First-principles data

Bi diffusion along the Rh(111)/O-terminated α-quartz SiO$_2$(0001) coincidence interface, 13:4 coincidence cell, rotation angle 13.9°, SiO$_2$ strained by -1.5% and -1.5% by r2SCAN (remark: this method missed its lab check; an idealized interface; metastable, as the host can rebuild around the defect; the defect probably lies lower away from the interface; may depend on the cell's width) -> Bi interstitial(cy) migration barrier along [$\bar{1}$01] 2.49 eV, Bi interstitial(cy) migration barrier along [1$\bar{2}$1] 2.49 eV